Calculated properties

When MgHfPd2 in Fm-3m is calculated with HSE06, the mean density of states in a window of roughly ±0.2 eV centred on E$_{F}$ is 0.454 states/eV per atom and the ⟨v$_{F}$⟩ is 7.746 10⁵ m/s.
We ran vdW-DF-cx on rhombohedral LuHCl in R-3m, no. 166 and found that its mean density of states in a window of roughly ±0.2 eV centred on E$_{F}$ is 0.148 states/eV per atom.